LiAcCl4 (space group I41/a) by hybrid DFT (HSE06) => calculated min. direct gap 6.96 eV, calculated energy gap including spin-orbit interaction 6.83 eV, calculated smallest direct gap including spin–orbit coupling (SOC) 6.94 eV